Relaxed structures from a DFT study of Ta on Hf's site near the interface of monoclinic HfO2(001) on amorphous SiO2

They can include metastable forms and reference structures, such as a clean host or a free molecule. Learned potentials proposed many of the starting structures, and made any amorphous part.

A periodic cell (Hf99O356Si78Ta, charge -1, net moment 2 μB), relaxed in HSE06:
534
Lattice="11.5873 11.5557 0 -11.3424 11.5557 0 0 0 26.6217" pbc="T T T"
O 0.52 4.06 0.041
O -0.962 1.815 0.111
O 2.893 8.662 0.097
O -3.528 8.841 0.105
O 7.901 8.782 0.097
O -8.017 11.305 0.096
O 3.46 11.333 0.1
O -0.842 13.384 0.113
O 0.652 15.636 0.057
O 2.977 20.193 0.092
O 1.129 6.787 0.17
O 1.289 18.284 0.212
O -5.154 15.706 0.313
O 6.287 15.721 0.315
O -1.833 5.297 0.511
O 0.588 9.345 0.492
O -8.569 13.827 0.506
O 2.908 13.866 0.515
O -1.703 16.851 0.516
O 0.691 20.859 0.534
O -3.883 11.802 0.628
O 7.572 11.809 0.637
O -6.011 7.033 0.746
Hf -5.776 11.411 0.691
Hf 5.678 11.387 0.711
Hf 3.671 18.345 0.943
O 5.201 7.051 0.994
Hf -1.456 9.012 0.964
Hf -1.388 20.561 0.989
Ta 3.225 6.752 1.099
Hf 0.793 2.237 1.225
Hf 0.911 13.787 1.229
Hf -3.696 4.492 1.252
Hf -3.566 16.026 1.265
Hf -2.216 12.336 1.412
Hf 9.242 12.344 1.411
Hf -6.602 14.758 1.4
Hf 4.859 14.756 1.397
Hf 0.149 5.584 1.551
Hf 6.721 7.92 1.643
Hf -9.07 10.095 1.555
Hf 2.416 10.09 1.565
Hf 0.245 17.139 1.591
Hf -4.639 7.995 1.675
O 3.591 4.801 1.786
O -10.151 11.867 1.783
O 1.329 11.882 1.79
O -3.022 14.223 1.83
O 8.437 14.243 1.818
O 3.744 16.47 1.766
O -5.609 9.729 1.895
O 5.871 9.735 1.907
O -0.837 7.357 1.991
O -0.725 18.903 2.005
O -1.335 10.688 2.399
O 10.124 10.691 2.4
O -5.86 12.981 2.375
O 5.608 13.025 2.375
O 0.917 3.778 2.542
O -3.718 6.17 2.462
O 1.03 15.334 2.548
O -3.608 17.717 2.452
O -8.185 8.35 2.567
O 3.287 8.434 2.639
O -0.637 1.75 2.744
O -2.847 8.668 2.719
O 8.604 8.67 2.721
O -0.519 13.304 2.744
O 1.677 6.307 2.784
O -7.614 10.95 2.789
O 3.884 10.995 2.772
O -5.026 15.562 2.838
O 6.432 15.581 2.832
O 1.787 17.824 2.83
O -1.125 5.119 3.22
O 3.665 14.414 3.227
O -1.033 16.667 3.224
O 1.228 9.746 3.272
O -3.193 12.104 3.292
O 8.278 12.122 3.296
O -7.784 14.378 3.257
O 1.369 21.292 3.28
O -5.581 7.575 3.485
O 5.951 7.61 3.568
Hf 2.672 4.628 3.653
Hf -1.95 6.967 3.697
Hf -6.629 9.342 3.745
Hf -11.13 11.559 3.655
Hf 0.343 11.558 3.653
Hf -4.197 13.834 3.696
Hf 7.277 13.852 3.691
Hf 2.745 16.177 3.696
Hf -1.87 18.535 3.701
Hf 4.854 9.354 3.752
Hf -7.367 12.593 4.037
Hf 4.102 12.615 4.032
Hf -0.586 3.365 4.149
Hf 1.798 7.946 4.137
Hf -2.794 10.293 4.1
Hf 8.664 10.295 4.091
Hf 1.884 19.486 4.13
Hf -5.142 5.692 4.175
Hf -0.486 14.91 4.157
Hf -5.027 17.252 4.178
O -9.406 12.334 4.42
O 2.066 12.348 4.418
O -2.599 3.051 4.507
O 4.35 5.357 4.525
O -4.808 10.021 4.465
O 6.664 10.069 4.47
O -2.482 14.585 4.517
O 4.448 16.943 4.486
O -0.227 7.567 4.56
O -0.127 19.116 4.564
O 10.546 10.551 5.048
O -5.476 12.859 5.048
O 5.991 12.883 5.045
O 1.316 3.638 5.105
O -3.243 5.937 5.115
O -0.919 10.558 5.05
O 1.43 15.196 5.104
O -3.123 17.483 5.118
O -7.825 8.247 5.159
O 3.67 8.245 5.193
O -0.31 1.468 5.338
O -0.184 13.025 5.343
O 2.078 6.09 5.404
O -2.502 8.386 5.373
O -7.083 10.708 5.354
O 4.381 10.729 5.354
O -4.728 15.318 5.398
O 6.735 15.341 5.391
O 2.191 17.632 5.417
O -2.394 19.942 5.376
O 1.375 8.986 5.918
O -3.181 11.296 5.929
O 8.29 11.301 5.936
O -7.739 13.58 5.922
O 3.723 13.614 5.906
O 1.485 20.52 5.925
O -0.957 4.395 5.953
O -5.504 6.601 6.049
O -0.842 15.94 5.959
O 5.968 6.571 6.081
Hf 1.598 1.744 6.277
Hf -2.97 4.061 6.338
Hf -0.599 8.623 6.332
Hf -5.179 10.961 6.294
Hf 6.293 10.969 6.296
Hf 1.723 13.295 6.282
Hf -2.859 15.61 6.345
Hf -0.492 20.178 6.337
Hf 3.937 6.356 6.38
Hf 4.056 17.916 6.372
Hf -8.359 9.655 6.743
Hf 3.121 9.657 6.749
Hf -1.435 11.975 6.709
Hf 10.033 11.977 6.706
Hf -6.023 14.305 6.721
Hf 5.447 14.313 6.717
Hf 0.79 5.066 6.771
Hf -3.756 7.351 6.785
Hf 0.896 16.622 6.785
Hf -3.641 18.903 6.79
O -9.329 11.442 7.044
O 2.147 11.45 7.049
O -4.742 9.124 7.108
O 6.714 9.123 7.106
O -2.367 13.792 7.141
O 9.099 13.796 7.134
O 4.495 16.095 7.147
O 4.369 4.526 7.158
O -0.14 6.858 7.231
O -0.028 18.411 7.236
O -0.581 10.28 7.645
O -0.462 21.836 7.646
O 1.659 3.358 7.717
O -5.13 12.604 7.667
O 6.336 12.614 7.665
O 1.775 14.914 7.715
O -2.887 5.66 7.768
O -7.461 7.96 7.768
O 4.007 7.959 7.787
O -2.768 17.212 7.773
O -6.676 10.518 7.935
O 4.793 10.523 7.938
O 0.111 1.294 7.95
O 2.455 5.918 8.039
O -2.103 8.193 8.032
O 0.23 12.846 7.952
O -4.314 15.18 8.002
O 7.151 15.185 7.994
O 2.574 17.474 8.04
O -1.984 19.751 8.036
O 2.012 9.302 8.509
O -2.511 11.636 8.521
O 8.957 11.643 8.524
O 4.405 13.99 8.54
O 2.134 20.857 8.511
O -0.303 4.708 8.612
O -7.053 13.986 8.553
O -0.186 16.263 8.62
O -4.795 7.034 8.679
O 6.678 7.039 8.695
Hf -5.792 8.806 8.936
Hf 5.674 8.807 8.942
Hf -10.373 11.115 8.87
Hf 1.093 11.113 8.871
Hf -3.428 13.425 8.902
Hf 8.04 13.431 8.897
Hf 3.328 4.206 8.973
Hf 3.447 15.764 8.969
Hf -1.223 6.511 9.057
Hf -1.11 18.067 9.064
Hf -6.635 12.15 9.287
Hf 4.83 12.156 9.284
Hf 0.166 2.898 9.368
Hf -4.36 5.208 9.429
Hf -2.082 9.83 9.354
Hf 9.382 9.836 9.354
Hf 0.283 14.449 9.371
Hf -4.238 16.761 9.434
Hf 2.614 19.11 9.45
Hf 2.498 7.555 9.452
O -4.069 9.534 9.731
O 7.397 9.543 9.731
O -8.632 11.811 9.67
O 2.834 11.812 9.67
O -1.821 2.442 9.87
O 0.533 7.106 9.921
O -1.702 13.991 9.877
O 5.221 16.45 9.862
O -6.243 16.452 9.869
O 0.652 18.66 9.922
O -0.206 10.133 10.202
O -0.084 21.688 10.203
O 2.024 3.178 10.311
O -4.752 12.396 10.26
O 6.713 12.401 10.256
O 2.143 14.736 10.306
O -2.5 5.38 10.395
O -7.038 7.736 10.391
O 4.431 7.738 10.402
O -2.379 16.93 10.398
O 0.469 0.992 10.548
O -6.322 10.226 10.515
O 5.143 10.23 10.517
O 0.592 12.547 10.548
O -4.003 14.845 10.537
O 7.464 14.849 10.53
O 2.835 5.601 10.636
O 2.958 17.155 10.634
O -1.767 7.912 10.731
O -1.648 19.466 10.735
O 2.114 8.836 11.107
O -2.492 10.95 11.139
O 8.973 10.953 11.139
O -7.021 13.17 11.076
O 4.444 13.18 11.068
O 2.234 20.388 11.108
O -0.208 3.876 11.252
O -0.089 15.426 11.255
O -4.747 6.121 11.515
Hf -9.019 12.764 11.525
Hf 2.447 12.765 11.523
O -4.624 17.675 11.529
Hf -2.243 3.629 11.58
Hf 4.714 5.926 11.626
Hf -4.399 10.455 11.602
Hf 7.065 10.46 11.602
Hf -2.125 15.182 11.586
Hf 4.835 17.48 11.62
Hf 0.118 8.251 11.705
Hf 0.238 19.806 11.707
Hf -0.708 11.532 11.828
Hf 10.758 11.533 11.827
Hf -5.211 13.753 11.796
Hf 6.256 13.758 11.79
Hf -7.612 9.465 11.896
Hf 3.854 9.467 11.899
Hf 1.559 4.591 12.029
Hf 1.677 16.147 12.026
O -8.443 11.138 12.35
O 3.025 11.143 12.349
Hf -3.05 7.029 12.378
O -3.935 8.757 12.378
O 7.526 8.761 12.379
Hf -2.93 18.589 12.388
O -6.332 15.408 12.494
O 5.135 15.415 12.487
O 1.463 6.874 12.571
O 1.584 18.424 12.568
O -0.443 9.838 12.709
O -0.324 21.393 12.709
O 2.542 2.889 12.85
O -1.707 13.201 12.802
O 9.761 13.205 12.797
O 2.665 14.447 12.844
O -4.139 12.225 12.883
O 7.328 12.23 12.878
O -7.463 7.709 13.001
O 4.003 7.716 13.007
O -3.727 14.625 13.045
O 7.74 14.629 13.038
O -2.111 4.942 13.084
O -6.007 10.504 13.087
O 5.458 10.51 13.089
O -1.995 16.502 13.087
O -0.98 7.071 13.18
O -10.654 12.205 13.154
O 0.811 12.208 13.154
O -0.856 18.627 13.181
O 3.289 5.394 13.269
O 3.41 16.943 13.267
Si -7.345 14.659 13.544
Si 4.12 14.667 13.536
Si 2.715 6.884 13.587
O -6.567 13.151 13.611
O 4.904 13.161 13.598
Si -3.095 13.258 13.647
Si 8.372 13.263 13.641
Si 2.837 18.433 13.584
O 0.476 4.779 13.653
O 0.596 16.332 13.651
Si -0.875 5.58 13.934
Si -0.755 17.135 13.933
Si -6.313 11.602 14.236
Si 5.152 11.614 14.231
O 1.6 9.821 14.27
O 1.719 21.367 14.268
O -3.403 6.916 14.359
O -3.271 18.49 14.373
Si -10.646 11.271 14.461
Si 0.817 11.276 14.463
O 2.299 7.404 15.065
O -7.541 11.038 15.078
O -0.688 11.011 15.059
O 10.781 11.011 15.063
O 3.917 11.069 15.075
O -7.445 15.084 15.054
O 4.018 15.074 15.05
O 2.417 18.95 15.062
O -3.152 13.234 15.271
O 8.318 13.24 15.265
O -5.211 11.799 15.388
O 6.253 11.812 15.383
O -1.055 5.375 15.534
Si 1.615 8.798 15.537
O -0.936 16.928 15.533
Si 1.727 20.342 15.533
O -2.497 9.085 15.552
O 8.954 9.109 15.581
O -9.834 11.948 15.712
O 1.62 11.956 15.719
Si -3.248 7.646 15.765
Si -3.118 19.212 15.785
O 0.072 8.648 15.968
Si -1.118 9.762 16.008
O 0.182 20.191 15.956
Si -0.993 21.322 16.017
Si -4.459 12.937 16.234
Si 7.01 12.947 16.228
Si -8.573 11.109 16.299
Si 2.891 11.129 16.3
O 6.773 7.84 16.447
O -4.703 7.862 16.414
O -5.354 14.286 16.442
O 6.123 14.302 16.436
Si -6.746 15.13 16.494
Si 4.728 15.144 16.483
O -9.019 9.583 16.677
O 2.459 9.598 16.677
O 4.771 5.144 16.808
O 4.889 16.72 16.773
O -2.459 6.862 16.976
O -2.306 18.439 16.985
Si -1.223 5.833 17.071
Si -1.085 17.392 17.068
O -1.258 10.314 17.502
O 10.249 10.319 17.514
O -7.832 14.505 17.501
O 3.654 14.529 17.506
O 0.125 6.567 17.578
O 4.56 7.705 17.646
O -7.947 11.861 17.569
O 3.518 11.884 17.569
O 0.279 18.104 17.566
O -6.893 7.708 17.662
O -4.142 12.33 17.697
O 7.326 12.333 17.688
Si -5.382 8.313 17.788
Si 6.066 8.314 17.8
Si 4.179 6.151 17.934
O -5.144 9.897 17.888
O 6.306 9.901 17.872
Si 4.318 17.705 17.93
O 2.596 6 18.098
O 2.741 17.548 18.135
O -1.45 4.663 18.213
O -1.327 16.224 18.206
Si -8.284 13.232 18.367
Si 3.193 13.258 18.368
O 1.485 1.695 18.693
Si -4.436 11.087 18.722
Si 7.026 11.084 18.706
O 1.619 13.293 18.688
Si 1.186 6.372 18.769
Si 1.317 17.919 18.779
Si -1.406 10.592 19.069
Si 10.059 10.584 19.079
O -4.81 7.682 19.181
O 6.603 7.711 19.22
O 4.92 5.686 19.289
O 5.094 17.21 19.253
O -2.999 10.705 19.384
O 8.46 10.685 19.363
O -0.597 11.937 19.422
O 10.845 11.933 19.462
O 1.326 7.721 19.625
O 1.44 19.271 19.631
Si -0.757 4.376 19.683
O 0.648 5.182 19.719
O -7.386 13.278 19.688
O 4.094 13.296 19.689
Si -0.648 15.934 19.681
O 0.759 16.737 19.728
Si 0.504 13.034 19.836
Si 0.377 1.464 19.855
O -0.714 9.397 19.917
O -5.521 11.396 19.873
O 5.947 11.402 19.861
O -0.601 20.942 19.934
O -0.444 2.834 19.997
O -0.338 14.391 19.991
Si -5.328 6.425 20.052
Si 6.091 6.447 20.088
O -4.093 5.439 20.314
O -4.007 17.02 20.323
O 1.823 10.133 20.441
Si 0.73 8.927 20.49
O -9.652 10.121 20.459
Si 0.844 20.47 20.505
Si -6.535 12.348 20.686
Si 4.942 12.355 20.68
O -1.679 4.864 20.921
O -1.586 16.417 20.906
O -10.162 12.552 21.203
O 1.308 12.566 21.181
Si -3.144 5.014 21.549
O -6.009 6.823 21.475
O 5.428 6.824 21.524
O 3.801 11.556 21.543
O -5.528 13.295 21.499
O 5.958 13.282 21.508
Si -3.046 16.581 21.544
Si -9.273 11.232 21.59
Si 2.197 11.249 21.571
O -7.67 11.544 21.554
O 0.555 8.493 22.042
O -6.169 15.757 22.02
O 5.35 15.756 21.993
O -3.63 15.17 22.145
O 0.672 20.027 22.055
O 7.872 15.152 22.151
Si -5.126 14.569 22.383
Si 6.371 14.56 22.381
Si 5.009 5.703 22.62
Si 5.152 17.261 22.567
O -3.182 6.204 22.669
O -3.05 17.768 22.668
O -9.757 10.6 23.022
O 1.707 10.631 23.003
O 3.659 17.382 23.104
O 3.549 5.872 23.218
Si 0.748 9.352 23.398
Si 0.858 20.884 23.415
O -5.466 5.854 23.848
O -0.692 9.818 23.936
O -5.289 14.006 23.898
O 6.186 14.022 23.903
O -5.311 17.357 23.865
O -0.582 21.366 23.937
Si -4.069 6.619 23.979
Si -3.943 18.169 23.978
O -4.345 8.179 24.247
O 7.08 8.167 24.237
O 10.235 12.24 24.346
O -1.202 12.255 24.334
O -0.24 2.961 24.414
O 1.719 4.635 24.369
O -0.114 14.537 24.426
O 1.837 16.205 24.362
O -3.185 10.415 24.49
O 8.266 10.386 24.497
O 1.36 8.448 24.581
O -7.805 12.956 24.594
O 3.659 12.991 24.596
Si 3.34 16.721 24.558
O 1.438 19.967 24.608
Si 3.214 5.162 24.652
O -0.747 5.486 24.75
Si 9.79 10.747 24.806
Si -1.658 10.766 24.798
O -0.615 17.059 24.759
Si -6.534 13.962 24.909
Si 4.938 13.985 24.91
O -7.193 15.416 24.935
O 4.28 15.448 24.917
Si 0.332 4.334 25.055
Si 0.458 15.907 25.072
Si -0.374 1.59 25.212
Si -0.244 13.164 25.217
O -3.31 6.023 25.278
Si -4.19 9.42 25.295
Si 7.252 9.397 25.299
O -3.176 17.602 25.285
O -5.519 10.203 25.716
O 5.937 10.198 25.728
O -10.216 12.598 25.655
O 1.26 12.637 25.68
O 3.561 17.765 25.708
Si -1.774 6.208 25.763
Si -1.645 17.773 25.773
O 3.415 6.128 25.856
O -1.341 7.722 25.989
Si -8.584 12.626 25.979
Si 2.897 12.656 25.991
O -1.189 19.278 26.011
Si 1.403 8.266 26.18
Si 1.472 19.77 26.208
O 9.95 10.737 26.421
O -1.496 10.762 26.412
O -6.12 13.37 26.375
O 5.337 13.394 26.381
